Computed values

r2SCAN with HSE06 band edges run on R-Nb2O5, Ta(Nb) defect (remark: Its formation energy is below zero at every Fermi level, so either the crystal takes up this defect in bulk, or a competing phase that would limit it isn't listed) finished: unpaired-electron count n_unp at a net charge of +3 = 1, unpaired-electron count n_unp at a net charge of +2 = 0.00, unpaired-electron count n_unp at a net charge of 0 = 0.00